Calculated properties

clean W(110) compared with amorphous HfO2 with an OH density of 6.7 nm⁻², initial uptake of WF6 with no inhibitor, P_prec = 10 Pa; transition-state theory on rev-vdW-DF2//r2SCAN+rVV10 (no better than guessing on published processes) (remark: this method missed its lab check on sticking probabilities; first steps on ideal surfaces, not a film's selectivity; one patch of a glass that a learned potential made; this approach missed its lab check on selectivity; uptake on HfO2 may be too high); log10 of the uptake rate on W(110) over that on HfO2 (250 °C): 0.0; log10 of the uptake rate on W(110) over that on HfO2 (400 °C): 0.0; log10 of the uptake rate on W(110) over that on HfO2 (550 °C): 0.0